Crystal, Symmetry, System, Theory, Remark, Result
BiSbTe3, R3m, "sheet, 2 layers", PBE+rVV10L, doubtful, electron affinity 4.5 eV
thallium indium lead iodide (TlInPb2I6), Amm2, -, PBE, -, "one-third of the trace of the high-frequency dielectric tensor 6.446; n_avg (long-wavelength limit, mean over directions) 2.539"